Calculated properties

DFT-HSE06 predicts that the Hg(Mg) defect in B1 magnesium oxide (charge +1, spin 1/2, about D4h symmetry, nucleus: Mg with 6 O at 2.06 to 2.14 Å, 3.03 Å from the atom with the most spin, mean of 4 alike) (remark: the isotropic part lacks core polarization) has a ²⁵Mg isotropic hyperfine coupling constant of 1.02 MHz and an axial component b of the ²⁵Mg hyperfine tensor (A∥ = A_iso + 2b) of 0.07 MHz.